PET-MAD-S 1.6+D3(BJ) (machine-learned potential) run on SrCaTi2O6 (I-42m), at 6 GPa finished: V/N = 11.1 Å³/atom
DFT (PBE) run on MnLi (Pm-3m), in the MnV lattice finished: electronic density of states near the Fermi level (within about 0.2 eV) = 0.919 states/eV per atom, average Fermi velocity = 2.689 10⁵ m/s, near-E_F spin polarization = -65.65 %, maximum site-projected spin moment = 3.231 Bohr magnetons
DFT (PBE) run on Ta2O5 (Pbam) finished: formation enthalpy = -2.78 eV per atom [expt.: Ta2O5 (β): formation enthalpy -489 kcal/mol, or -3.029 eV/atom (powder, 298.15 K, combustion bomb calorimetry)]
DFT (PBE) run on CrSi3P3 (P2_1) finished: maximum site-projected spin moment = 2.600 Bohr magnetons
PBE+U run on LiNi2FeO4 (P-42_1m) finished: V/N = 11.2 Å³/atom
PBE+D3 run on In3GaTe2Se2, 2D sheet, -1% in-plane uniaxial strain perpendicular to the shortest lattice vector (remark: doubtful) finished: electron affinity = 4.26 eV
DFT (PBEsol) run on YAlO3 (R-3c), +1% biaxial strain in the (0001) plane (remark: without LO-TO splitting) finished: highest optical phonon frequency at Γ = 744 cm-1
PET-OMat-S (machine-learned potential) run on Mn3Pd (Pmm2) finished: V/N = 12.3 Å³/atom
DFT-LDA run on rock-salt GeC finished: V/N = 10.0 Å³/atom
DFT (r2SCAN) run on FeMn2F10 (Pc) finished: total magnetic moment per atom = 0.92 μB per atom
DFT-LDA run on ZrO2 (Pca2_1), under biaxial strain of +0.5% in the (001) plane finished: calculated band gap E_g = 3.80 eV [expt.: ZrO2 (phase not stated): band gap 5.8 eV (gate oxide)]
DFT (PBEsol) run on Y2Sc3N5 (C2/m) finished: V/N = 12.4 Å³/atom
DFT (PBEsol) run on Sc5AlN6 (Cm) finished: lowest zone-center optical phonon frequency (negative if imaginary) = 137.1 cm-1
DFT (PBEsol) run on Cs2GeF6 (Fm-3m), in the Cs2SiF6 lattice finished: ε(0) = 5.4
DFT-LDA run on ZnGeO2 (P4mm) finished: lowest zone-center optical phonon frequency (negative if imaginary) = 97.81 cm-1
PW91 run on Sr2ScTaO6 (P4/mmm) finished: effective mass of electrons = 0.44 m₀